Calculated properties

We ran DFT (LDA) on ordered ZnTe0.5S0.5 (space group P-4m2, #115) and found that its ΔH_mix relative to ZnTe (F-43m) and ZnS (F-43m) is 64.41 meV atom⁻¹.